Si substituting for C close to the interface between SiO2 and 4H-SiC(1-100), 2.1 Å into the 4H-SiC from interface 2, at a site bonded to 4 Si / TASK (remark: one site in one model; one charge is only metastable; includes a wider rearrangement of the stack; its rebonding leaves an atom further out short of a bond; not converged with the cell's size; its depth differs with its charge; the same calculation in HSE06 missed its lab check) / transition level above valence band of 4H-SiC (+4/+3): -0.25 eV / transition level above valence band of 4H-SiC (+4/+2): -0.36 eV